Simulation summary

We ran rSCAN on ClPbTeTl (space group #160) and found that its volume is 34.6 Å³ per atom.
When Ga2Ir2Sc (space group #139) (on the lattice of LaIr2Ga2) is calculated with MACE-MPA-0 (machine-learned potential) (remark: without LO-TO splitting), the top zone-centre optical mode is 213 cm^-1.
We ran r²SCAN on GeMg2N4Sn (space group #31) (-1% uniaxial strain along [100]) and found that its distance from Ge to its farthest first-shell neighbor is 1.877 angstrom and its mean lateral strain ε_lat is 0.242 %.
We ran PBEsol on europium oxychloride (EuOCl) (space group #166) and found that its lowest optical-branch frequency at the BZ center (negative for an imaginary mode) is 73.85 cm^-1.